Simulation summary

orthorhombic ZrO₂ (Pca21, No. 29) with 6.25% of its cations replaced by Y, one (001) cation plane being filled before the adjacent one is started, and 1.56% of its O sites left vacant to balance the charge, no applied stress, Zr₃₀Y₂O₆₃ supercell, polarization reversed uniformly by way of the tetragonal phase; HSE06 on r²SCAN+rVV10 geometries; theoretical energy gap (at the transition state) 5.37 eV
reaction Al(Cp)* → Al* + (Cp)* on Al/Rh-terminated RhAl(110); optB88-vdW//rev-vdW-DF2 (remark: this method puts whole depositions too far uphill); ΔE_r (each adsorbed species calculated separately) 0.75 eV
La3Ni3Zn (space group Cmcm), r2SCAN structure, axes a < b < c; HSE06; ballistic conductance per unit area across the (111) plane 0.429 ×10¹⁵ S/m²
clean ZrN(100) surface with an adsorbed Al_4 cluster, most stable configuration found, no reaction with the surface; RPBE (remark: the same calculation in r2SCAN+rVV10 missed its lab check); per-atom dissociation energy of the supported cluster into isolated adatoms 0.32 eV; dissociation energy for loss of one atom as an isolated adatom 0.56 eV; E/atom above the bulk metal 0.15 eV; mean adsorption energy per atom relative to free atoms (positive = exothermic) 3.01 eV; energy required to break up into separate 2- and 2-atom clusters on the surface 0.28 eV